Crystal & System & Method & Remark & Result \\
\hline
Cl at an interstitial site in amorphous In-Ga oxide (In:Ga = 1:5 at. ratio) & E$_{F}$ = E$_{CBM}$, with respect to ½Cl$_{2}$, site geometry at charge -1: chloride ion, d(Cl–Ga) = 2.51 Å, d(Cl–In) = 2.64 Å & HSE06 (relaxed in HSE06) & a learned potential made the glass; not checked against measurements; one site in one model & formation energy (charge -1) -0.63 eV \\
an isolated pair of neutral Sb and Cs atoms & lowest electronic state found, spin-unrestricted & scalar-relativistic CCSD(T) & unlike r2SCAN's & net number of unpaired spins (0.6 Å apart) 2; net number of unpaired spins (0.9 Å apart) 2; net number of unpaired spins (2.6 Å apart) 0.00 \\